Calculated properties

TiRu6Al [Pmm2, orthorhombic] was studied in DFT (r2SCAN), where its density of states within about 0.2 eV of the Fermi level equals 0.898 states/eV per atom.

C2H8Cl2N4Se2Zn [P-1, triclinic] was studied in DFT-PBEsol, where its calculated band gap equals 3.39 eV.

LaMnPtGe2 [I-4m2, tetragonal] ((001) in-plane biaxial strain of -3%, no out-of-plane cell relaxation) was studied in DFT-PBEsol, where its density of states within about 0.4 eV of the Fermi level equals 0.751 states/eV per atom, its largest spin moment on one atom equals 2.968 μB and its mean in-plane stress, positive in tension equals -8.088 GPa.

ScMnBr5 [C2/c] was studied in DFT-PBEsol (remark: doubtful), where its largest spin moment on one atom equals 4.298 μB.